Computed values

| formula | symmetry | method | relative area of the {0001} form in the equilibrium morphology [%] |
|---|---|---|---|
| WC-type ZrSe | P6̄m2 | r2SCAN meta-GGA | 5.8 |
| Ti3SiC2 | P63/mmc | r2SCAN meta-GGA | 10.1 |
| InIr2O6 | P21/m | r2SCAN meta-GGA | 2.4 |
| PbSb₂O₆ (lead metaantimonate) | P3̄1m | r2SCAN meta-GGA | 33 |